RbLuCdTe3 (Cmcm) / r²SCAN+rVV10 / magnetization M 0.00 μB/atom
GeTeSe (P21/c) / r²SCAN+D4 / magnetization M 0.00 μB/atom
Sr2N (R-3m) / rev-vdW-DF2 / magnetization M 0.00 μB/atom
NdCu2Si2 (I4/mmm) / r²SCAN (remark: 4f moments left out) / magnetization M 0.00 μB/atom
ZnTiNb2O8 (P2) / r²SCAN+rVV10 / magnetization M 0.00 μB/atom
Mn2VGa (Fm-3m) / r²SCAN / magnetization M 1.11 μB/atom; vs experimental value: saturation moment per atom 0.47 μB (L21, at 4.2 or 5 K)
N2O (Pnma) / optB86b-vdW / magnetization M 0.00 μB/atom
CoSeCl (C2/m) / r²SCAN+rVV10 / magnetization M 0.00 μB/atom
BeSiAsP (Cc) / r²SCAN+rVV10 / magnetization M 0.00 μB/atom
Ca4SmO(BO3)3 (Cm) / r²SCAN+rVV10 (remark: 4f moments left out) / magnetization M 0.00 μB/atom
K3Cu3P2 (R-3m) / r²SCAN+rVV10 / magnetization M 0.00 μB/atom
Pd8CuSb2 (Immm) / r²SCAN / magnetization M 0.00 μB/atom
Ho3Co2Ge4 (C2/m) / r²SCAN (remark: 4f moments left out) / magnetization M 0.00 μB/atom
Cs4PaO5 (I4) / r²SCAN (remark: the magnetic order is undecided) / magnetization M 0.10 μB/atom
In2SnS (I-42d) / HSE06+D3 / magnetization M 0.00 μB/atom
hexagonal MnInO3 (P6_3cm) / r²SCAN+U (remark: the magnetic order is undecided) / magnetization M 0.27 μB/atom
CrB-type SrGe / r²SCAN / magnetization M 0.00 μB/atom
InNb3O9 (P2_1) / GGA-PBEsol / magnetization M 0.00 μB/atom
ilmenite-type MgMnO3 / r²SCAN+U / magnetization M 0.60 μB/atom
ZrSnF6 (P2/c) / r²SCAN+rVV10 / magnetization M 0.00 μB/atom
LiSc2Ir (Fm-3m) / r²SCAN / magnetization M 0.00 μB/atom
RbPbAsO4 (P2_1/m) / r²SCAN+rVV10 / magnetization M 0.00 μB/atom
Rh13Pt3 (Amm2) / r²SCAN / magnetization M 0.00 μB/atom
Cu3AsSe2S2 (C2) / B3LYP / magnetization M 0.00 μB/atom